DFT results

Q: What does TASK give for the (010) monoclinic AgSe3SrY surface (P2_1/m) (8.2 Å film)?
A: The E_vac − E_CBM is 2.38 eV.

Task: estimate the HSE result for a sheet of S2Zr.
Answer: E_vac − E_CBM 5.06 eV

Task: estimate the LDA result for a sheet of trigonal AlGaSSe (P3m1) (4 layers) (remark: doubtful).
Answer: E_vac − E_CBM 3.68 eV

Q: What does r²SCAN give for the (100) orthorhombic ordered AgCl0.5Br0.5 surface (Fmm2) (5.6 Å film)?
A: The E_vac − E_CBM is 3.93 eV.

Q: What does SCAN+rVV10 give for a sheet of Hf3SnSe8 (P2/m) (1 layer)?
A: The E_vac − E_CBM is 5.85 eV.

Q: What does HSE give for the (100) orthorhombic Hg2MgSe3 surface (Imm2) (10.8 Å film)?
A: The E_vac − E_CBM is 4.37 eV.

Q: What does optPBE-vdW give for a sheet of monoclinic GaIn5S3Se3 (Cm) (2 layers)?
A: The E_vac − E_CBM is 4.80 eV.

Task: estimate the r²SCAN+D3(BJ) result for a sheet of monoclinic ordered PtS0.75Se1.25 (Pm) (2 layers) (remark: doubtful).
Answer: E_vac − E_CBM 4.60 eV

Task: estimate the r²SCAN result for the (001) monoclinic ClHfS2Tl surface (P2_1/m) (8.4 Å film).
Answer: E_vac − E_CBM 4.47 eV

Q: What does LDA give for a sheet of monoclinic MoSTe3W (P2_1/m) (1 layer) (remark: doubtful)?
A: The E_vac − E_CBM is 4.34 eV.

Q: What does r²SCAN give for a (100) film of Al3O6Y (about 10 Å thick (on the ordered crystal's own axes), with In for the outermost Al) (remark: doubtful: the cells may differ in a second way, such as a distortion that only some of them made, so their differences needn't come from the stated change)?
A: The E_vac − E_CBM is 2.94 eV.

Q: What does SG4 give for a (11-20) film of HfLa2MgO6 (about 11 Å thick, with S for the outermost O)?
A: The E_vac − E_CBM is 3.72 eV.

Task: estimate the HSEsol result for the (11-20) trigonal B2GaP2Sb surface (P3m1) (3.6 Å film).
Answer: E_vac − E_CBM 3.86 eV

Task: estimate the HSE result for the (010) orthorhombic Ge3O4 surface (Pbam) (12.5 Å film).
Answer: E_vac − E_CBM 3.58 eV

Q: What does HISS give for the (010) orthorhombic BaCl4Pd surface (Pbcn) (12.4 Å film)?
A: The E_vac − E_CBM is 3.57 eV.

Q: What does GGA-PBEsol give for the (001) monoclinic ordered Ge0.5Si0.5O2 surface (P2_1/c) (4.7 Å film)?
A: The E_vac − E_CBM is 4.20 eV.

Q: What does GGA-PBEsol give for the (100) tetragonal PbSe5Sr4 surface (I4/m) (9.8 Å film)?
A: The E_vac − E_CBM is 2.27 eV.

Q: What does rVV10 give for a sheet of trigonal Cl6Li2Te (P-31m) (3 layers)?
A: The E_vac − E_CBM is 4.84 eV.

Task: estimate the SOGGA result for the (100) monoclinic O3SrTc surface (C2/m) (12.2 Å film).
Answer: E_vac − E_CBM 2.89 eV

Q: What does LDA give for the (010) monoclinic Li2O3Ta surface (C2/m) (8.8 Å film)?
A: The E_vac − E_CBM is 2.97 eV.

Task: estimate the rVV10 result for a sheet of monoclinic MoO4Zn (C2/c) (2 layers).
Answer: E_vac − E_CBM 5.03 eV

Q: What does MS0 give for a sheet of Ga2SnI6 (R3) (2 layers)?
A: The E_vac − E_CBM is 3.58 eV.

Q: What does r²SCAN+rVV10 give for the (001) orthorhombic ClO3PbV surface (Pnma) (7.1 Å film)?
A: The E_vac − E_CBM is 5.07 eV.

Q: What does HSE give for the (001) surface of rutile MgF2 (P42/mnm) (13.8 Å film)?
A: The E_vac − E_CBM is 1.29 eV.

Q: What does HISS give for the (11-20) rhombohedral BGa3InP5 surface (R3m) (7.6 Å film)?
A: The E_vac − E_CBM is 3.98 eV.

Q: What does mTASK give for the (110) surface of ThIrBi (F-43m) (4.8 Å film)?
A: The E_vac − E_CBM is 2.16 eV.

Task: estimate the r²SCAN result for the (010) surface of K2AgAuS2 (C2/m) (6.3 Å film).
Answer: E_vac − E_CBM 2.33 eV

Task: estimate the GGA-PBEsol result for the (010) γ-CsI3Pb surface (9.5 Å film).
Answer: E_vac − E_CBM 2.97 eV

Q: What does HISS+SOC give for a sheet of monoclinic PtSe6Sn2 (C2/m) (2 layers) (remark: doubtful: this k-mesh is coarse for a metal)?
A: The E_vac − E_CBM is 4.68 eV.

Task: estimate the r²SCAN+rVV10 result for the (010) monoclinic AsIn3S3 surface (Cm) (6.1 Å film).
Answer: E_vac − E_CBM 4.41 eV

Task: estimate the LDA result for the (100) tetragonal Cl2Cs2F2Pb surface (I4/mmm) (12.2 Å film).
Answer: E_vac − E_CBM 1.97 eV

Task: estimate the LDA result for a sheet of CdI2-type S2Si (2 layers).
Answer: E_vac − E_CBM 5.29 eV